Calculated properties

With PBE, we obtain for selenium at the nitrogen position in a sheet of BN (1 in 16) (remark: doubtful) an electron affinity χ of 2.60 eV.
With PBE, we obtain for the (100) facet of monoclinic SeTe₅ in P2, No. 3 (17.4 Å film) an electron affinity χ of 4.59 eV.
With LDA, we obtain for the (001) facet of bridgmanite (MgO₃Si) in Pnma, No. 62 (4.7 Å film) an electron affinity χ of 2.90 eV.
With r2SCAN, we obtain for a (100) slab of Al₂As₃Ga (about 10 Å thick ({110} on the underlying cubic axes)) an electron affinity χ of 4.35 eV.
With LDA, we obtain for the (11-20) surface of wurtzite MgTe in P63mc (9.1 Å film) an electron affinity χ of 3.34 eV.
With PW91, we obtain for the (112̄0) facet of trigonal AsIn₃P₂ in P3m1, No. 156 (10.5 Å film) an electron affinity χ of 4.12 eV.
Calculations on the (100) facet of orthorhombic BaO₆Ta₂ in Pbam, No. 55 (6.1 Å film) with HSE06@PBE yield an electron affinity χ of 2.09 eV.
Calculations on the (100) facet of tetragonal As₄CZr₄ in I4/mmm, No. 139 (4.6 Å film) with PBEsol yield an electron affinity χ of 3.79 eV.
With r2SCAN+rVV10, we obtain for a two-dimensional crystal of rhombohedral MoS₂ (2 layers) (remark: doubtful) an electron affinity χ of 4.24 eV. As measured, MoS2 (P63/mmc) has an electron affinity of 4 eV.
Calculations on the (110) facet of zinc blende AsGa (16.3 Å film) with PBEsol yield an electron affinity χ of 4.09 eV. Experimentally, it has an electron affinity of 4.07 eV (single crystal, (110) face, photoelectric threshold minus gap).
Calculations on the (100) surface of Ga4AlPAs4 in Imm2 (4.0 Å film) with PBEsol+D3 (remark: doubtful: the k-points may have missed a band edge, or a crossing of bands) yield an electron affinity χ of 3.54 eV.
With LDA, we obtain for a two-dimensional crystal of rhombohedral ordered InTe₀.₅Se₀.₅ in R3m, No. 160 (1 layer) (remark: doubtful) an electron affinity χ of 4.35 eV.
Calculations on the (110) surface of AlTaO4 in C2/m (3.6 Å film) with PBE yield an electron affinity χ of 3.13 eV.
Calculations on the (010) facet of monoclinic NbO₄Y in P2/c, No. 13 (10.8 Å film) with r2SCAN yield an electron affinity χ of 3.75 eV.
Calculations on the (11-20) surface of InGaAlSb3 in P3m1 (4.4 Å film) with PBE+D3(BJ) yield an electron affinity χ of 3.73 eV.
Calculations on the (110) facet of anatase-type O₂Zr (4.2 Å film) with PBEsol yield an electron affinity χ of 2.56 eV. Experimentally, O2Zr (phase not stated) has an electron affinity of 2.5 eV.